First-principles data

When Ge impurity in NbN (niobium mononitride) (#187) (rich limits from the elemental reference phases or the onset of spontaneous vacancy formation, neglecting secondary compound phases) is calculated with RPBE on r²SCAN geometries (remark: the same calculation in r2SCAN missed its lab check), the Q (V_Nb mechanism, equilibrium, Nb-rich, from the most stable site) is 5.55 eV and the Q (V_Nb mechanism, equilibrium, N-rich, from the most stable site) is 3.17 eV.
When Sb impurity in Nb₂N (niobium subnitride) (#162) (rich limits from the elemental reference phases or the onset of spontaneous vacancy formation, neglecting secondary compound phases) is calculated with r²SCAN (remark: this method missed its lab check; this route is in doubt), the Q (V_Nb mechanism, equilibrium, Nb-rich, from the most stable site) is 5.54 eV and the Q (V_Nb mechanism, equilibrium, N-rich, from the most stable site) is 3.97 eV.